{"formula": "antipolar o-HfO₂ (Pbca) with 3.12% Ni cation substitution compensated by 1.56% vacancies on the O sublattice", "case": "zero external stress, random alloy modelled by one Hf₃₁NiO₆₃ SQS", "xc": "r²SCAN+rVV10", "mean Bader charge of Ni [e]": 1.29, "mean Bader charge of Hf [e]": 2.73, "mean Bader charge of O [e]": -1.36}